Within DFT (r2SCAN), Hf at the Σ5 (310)[001] symmetric tilt grain boundary in fcc Cu (substituting for Cu 3.3 Å from the boundary plane, one solute atom per 0.81 nm²) (remark: this method missed its lab check) is found to have a solute segregation energy, referenced to a substitutional site in bulk Cu (negative values favour segregation) of 0.00 eV.
Within DFT (PBEsol), interfacial Mg in the Cu(111)/Ta-TaN(0001) coincidence interface (Ta-terminated TaN, WC structure type) (0.66 nm² of interface per solute atom, surface cell ratio 4:3, relative rotation 30°, residual TaN strain -0.6% / -0.6%) (remark: not checked against measurements; an idealized interface, with no sites tried inside the TaN) is found to have a ΔE_seg for the most stable segregation site, bulk Cu substitutional reference (negative = attractive) of -0.03 eV.
Al at the Cu/TiN coincidence phase boundary with (111) planes facing each other and Ti-terminated TiN (0.66 nm² of interface per solute atom, surface cell ratio 4:3, relative rotation 30°, residual TiN strain -2.4% / -2.4%) was studied in DFT (PBEsol) (remark: not checked against measurements; an idealized interface, with no sites tried inside the TiN), where its ΔE_seg for the most stable segregation site, bulk Cu substitutional reference (negative = attractive) equals -0.12 eV.